Simulation summary

Formula; Symmetry; Theory; Result
Rb2Ag2ZrSeS3; P1; r²SCAN; r2SCAN band gap before spin-orbit correction 2.35 eV
CdMn3Br8; R-3m; r2SCAN+U+rVV10; atomic volume 27.5 Å3/atom
AgIn2GaSn; P4/nmm; r²SCAN; "N_4d(EF) of Ag in states/(eV·Ag atom) 0.054; N_5s(EF) of In in states/(eV·In atom) 0.10; N_5p(EF) of In in states/(eV·In atom) 0.36; N_4s(EF) of Ga in states/(eV·Ga atom) 0.074; N_4p(EF) of Ga in states/(eV·Ga atom) 0.31; N_5s(EF) of Sn in states/(eV·Sn atom) 0.077"
Cr4Rh4Pt5; I4/m; r²SCAN; atomic volume 14.2 Å3/atom
K4MnAs2S8; P2/c; r2SCAN+rVV10; "energy above the convex hull 13 meV/atom; atomization energy per atom 3.45 eV atom⁻¹; density ρ 2.61 g/cm³"
Sr5FeMo4O15; P1; r2SCAN+U; "shortest Mo–O bond length 1.90 Å; shortest Fe–O bond length 1.95 Å; shortest Sr–O bond length 2.60 Å"
La5RuIn2; Pbam; r²SCAN; atomic volume 32.1 Å3/atom
Nb3V2Si3; P63/mcm; r²SCAN; "unscreened free-carrier plasma energy ħω_p 2.24 eV; lowest bare plasma energy over all polarisations 1.92 eV; energy of the lowest plasmon mode 20.64 eV; solar absorptance at zero transmittance 43 %; luminous transmittance of a 10 nm thick film 22 %; spectral width of the indefinite-permittivity range 0.00 eV"